First-principles data

[HSE06] MnTe₂ in R3̄m: density of states within about 0.2 eV of the Fermi level = 0.316 states/eV per atom, spin polarisation near the Fermi level = 62.42 %, largest spin moment on one atom = 3.881 μB; vs experimental value: MnTe2 (pyrite, Pa-3): ordered moment = 5 μB (for Mn)